{"compound": "Ba2Mg6Si3", "space_group": "P-62m", "method": "HSE", "N(E) within ~0.4 eV of E_F [states/eV per atom]": 0.304}
{"compound": "Y6Si2PTe3", "space_group": "C2/m", "system": "neutral C_{i} defect, 36-atom cell, from the pure elements", "method": "HSE", "remark": "doubtful: it includes the strain energy of another functional's geometry", "E_form [eV]": 2.35}
{"compound": "YSc4Ir5", "space_group": "P4/mmm", "method": "DFT-LDA", "remark": "doubtful: it includes the strain energy of another functional's geometry", "heat of formation [eV/atom]": -0.99}
{"compound": "WTi5Ge2Si2 (010)", "space_group": "Cmmm", "system": "8.7 Å film", "method": "optB88-vdW", "N(E) within ~0.2 eV of E_F [states/eV per atom]": 0.859}
{"compound": "Ba2VS4", "space_group": "P21/m", "system": "neutral S vacancy (site 2 of 3), 28-atom cell, from the pure elements", "method": "GGA-PBEsol", "E_form [eV]": 3.57}
{"compound": "Sn4CuAuNi2 (10-10)", "space_group": "P-3m1", "system": "10.5 Å film", "method": "r²SCAN", "work function φ [eV]": 4.50}
{"compound": "Al3Co3Si", "space_group": "R-3m", "system": "Ga_{Si} defect, 1 in 4", "method": "v2-sregTM", "N(E) within ~0.4 eV of E_F [states/eV per atom]": 0.434, "spin polarization ratio near the Fermi energy [%]": 16.33, "maximum spin magnetic moment on a single atom [μB]": 0.441}
{"compound": "Ga3VNb4 (101)", "space_group": "I4/mcm", "system": "4.4 Å film", "method": "BEEF-vdW", "remark": "doubtful: it includes the strain energy of another functional's geometry", "surface energy per unit area [J/m2]": 2.02}
{"compound": "In3As2P", "space_group": "Cmc21", "method": "vdW-DF3-opt2", "remark": "doubtful: it includes the strain energy of another functional's geometry", "excess enthalpy over a mechanical mixture of P63mc InP and P63mc InAs [meV atom⁻¹]": 2.398}
{"compound": "AlLuH6", "space_group": "Fm-3m", "method": "SevenNet-0 (machine-learned potential)", "atomic volume [Å³ per atom]": 13.4}
{"compound": "IrTa", "space_group": "Pmma", "system": "W_{Ta} defect (site 1 of 2), 1 in 12", "method": "HSE", "N(E) within ~0.4 eV of E_F [states/eV per atom]": 0.559}
{"compound": "ThTlAuS3", "space_group": "Cmcm", "method": "GGA-PBEsol", "directional harmonic mean hole mass ⟨1/m_h*⟩⁻¹ [m₀]": 0.804, "median optical excitation energy [eV]": 4.321}